Computed values

DFT-r2SCAN run on siderite (FeCO3), non-spin-polarized (remark: doubtful: it includes the strain energy of another functional's geometry) finished: energy relative to the ferromagnetic start = 868.3 meV per Fe atom
PW91 run on Fe2PtPd (P4/mmm), spins alternating (100) planes (remark: doubtful: it includes the strain energy of another functional's geometry) finished: energy relative to the ferromagnetic start = 258.9 meV per Fe atom
DFT-PBE run on CaFeSi2O6 (C2/c), spins alternating (001) planes (remark: doubtful: it includes the strain energy of another functional's geometry) finished: energy relative to the ferromagnetic start = 102.8 meV per Fe atom